Within SCAN+rVV10, a film with its surfaces parallel to the (101) planes of NbPd (~9 Å thick ({111} of the parent cubic lattice), outermost Nb replaced by Mn) is found to have an electron work function of 4.26 eV.
A film with its surfaces parallel to the (010) planes of LaIrAl (about 8 Å thick, orientation given in the ordered crystal's axes, with antimony in place of the outermost aluminum) was studied in MS0, where its electron work function equals 3.37 eV.
Within HSE06, the (110) MnFeAl2 surface (space group Fm-3m, No. 225) (6.1 Å thin film) (remark: doubtful) is found to have an electron work function of 4.72 eV.
Within HSE06, the (11-20) Ti6GaN surface (space group R-3, No. 148) (3.8 Å thin film) is found to have an electron work function of 3.67 eV.
Within PBEsol, the (100) SrRh2Ga2 surface (space group I4/mmm, No. 139) (4.3 Å thin film) is found to have an electron work function of 3.87 eV.
Within HSE12s, the (001) Zr2O surface (space group P42/mnm, No. 136) (9.8 Å thin film) is found to have an electron work function of 3.28 eV.
The (100) surface of Ti5Cu (space group Cmmm) (4.0 Å film) was studied in HSE06, where its electron work function equals 3.71 eV.
Within HSE12, the (100) Fe3Al2B2 surface (space group Cmmm, No. 65) (7.2 Å thin film) (remark: doubtful) is found to have an electron work function of 4.17 eV.
Within r²SCAN, the (010) U2CrN3 surface (space group Immm, No. 71) (7.4 Å thin film) (remark: doubtful) is found to have an electron work function of 2.71 eV.
the (100) Ta2NbWRu2 surface (space group Cmmm, No. 65) (6.7 Å thin film) was studied in WC, where its electron work function equals 4.36 eV.
the (0001) rhombohedral Ni3Se2 surface (space group R32, No. 155) (19.0 Å thin film) was studied in r²SCAN, where its electron work function equals 5.27 eV.
A (100) film of Ta2WMo6 (about 12 Å thick (on the ordered crystal's own axes)) was studied in HISS+SOC, where its electron work function equals 3.94 eV.
Within PBEsol, the (100) Pt4Cu surface (space group I4/m, No. 87) (9.1 Å thin film) is found to have an electron work function of 5.30 eV.
Within r²SCAN, the (100) MgMnP surface (space group P4/nmm, No. 129) (9.3 Å thin film) is found to have an electron work function of 4.24 eV.
Within PBEsol, the (010) RhNi3Si2 surface (space group Pmc21, No. 26) (6.9 Å thin film) is found to have an electron work function of 4.76 eV.
the (11-20) IrCo2NiGa4 surface (space group R-3m, No. 166) (8.2 Å thin film) was studied in HSE06 (remark: doubtful: the cells may be in different spin or electronic states, so their differences needn't come from the stated change), where its electron work function equals 4.82 eV.
Within HSE06, the (010) surface of HfPd8Al2 (space group Immm) (10.3 Å film) is found to have an electron work function of 4.46 eV.
the (001) NbVMo3 surface (space group Cmcm, No. 63) (4.4 Å thin film) was studied in PBEsol, where its electron work function equals 4.54 eV.
The (100) surface of Ag3CuIn (space group Pnma) (10.5 Å film) was studied in r²SCAN+D3(BJ)-ATM, where its electron work function equals 4.24 eV.
Within r²SCAN+SOC, the (101) surface of NbW4Mo5 (space group P4/mmm) (9.3 Å film) is found to have an electron work function of 3.86 eV.
Within PBEsol, the (110) Au5Cu4Ge surface (space group P4/mmm, No. 123) (4.4 Å thin film) is found to have an electron work function of 5.04 eV.
The (110) surface of YbGa (space group Pm-3m) (12.4 Å film) was studied in r²SCAN+D3(BJ), where its electron work function equals 3.36 eV.
the (11-20) V2GaC surface (space group R-3m, No. 166) (5.8 Å thin film) was studied in BLYP, where its electron work function equals 3.38 eV.
Within HSE06, the (110) surface of Y5RuIr4 (space group P4/mmm) (9.6 Å film) is found to have an electron work function of 3.64 eV.